Simulation summary

When ZnMg2AsClI2 in Pm, no. 6 is calculated with DFT (r2SCAN) (remark: doubtful: the cell and its end members may not have kept one structure), the ΔH_mix relative to Zn3AsClI2 (Pm) and Mg3AsClI2 (Pm) is -33.57 meV/atom.